DFT results

Ni2PtO4 (Cmmm) was studied in PBE, unrelaxed, where its avg. AM spin splitting (DFT-PBE) equals 0.054 eV, its maximum altermagnetic spin splitting (PBE) equals 0.42 eV and its max. site magmom (PBE) equals 1.44 Bohr magnetons.
Within r2SCAN+U, Li₅V₄O₉ (Cm) is found to have an average volume per atom of 8.6 A^3/atom.
Ag₂Pb₃Se₄ (R3̄m) was studied in r2SCAN+rVV10, where its shear modulus of elasticity equals 23 GPa and its modulus of elasticity in tension equals 62 GPa.
BaPdC₂ (P4/nmm) was studied in r2SCAN, where its mass per unit volume equals 4.91 g/cc, its decomposition energy (negative if stable) equals 105 meV per atom and its E_coh per atom equals 5.58 eV/atom.
Within HSE06, Cs2RaSrI6 (P21/c) is found to have a calculated E_gap of 4.97 eV.
AsCl5 (Pmmn) was studied in rev-vdW-DF2, where its calculated min. direct gap equals 1.04 eV.
Ni₂SbTe₂ (P6₃/mmc) was studied in r2SCAN, where its shear modulus of elasticity equals 18 GPa and its modulus of elasticity in tension equals 48 GPa.
Within r2SCAN, Ba₂CrVO₆ (Fm3̄m) is found to have a mass per unit volume of 6.46 g/cc and an E_coh per atom of 5.77 eV/atom.